DFT results

## 6H-BaTiO3
PBEsol results
shear modulus (VRH average): 81.96 GPa
Young's modulus (Voigt–Reuss–Hill average): 209.1 GPa
elastic stiffness c11: 273.9 GPa
elastic stiffness c12: 94.27 GPa
elastic stiffness c13: 87.08 GPa
lab value: BaTiO3 (P4mm): Young's modulus = 118 GPa (298 K, commercial ceramic); BaTiO3 (tetragonal, P4mm): shear modulus = 67 GPa (293 K, polycrystal average from single-crystal data)

## rutile NiF2 (P42/mnm)
r²SCAN results
remark: not the ground state
net spin moment: 0.67 μB/atom